a-CaMgSi2O6, reaction Mg-O + HF → Mg-F + H-O of one molecule with one Mg-O bond, at one 1.92 Å bond picked as typical, with the attacked Mg bonded to 4 O, and the leaving O to 1 Si, 1 Mg and 1 Ca at angles of 128° and 133° to the bond, before the molecule comes
functional: r2SCAN+rVV10
remark: a learned potential made the glass
Bader charge on Mg at the site of attack: 1.68 e
q_Bader(leaving O): -1.62 e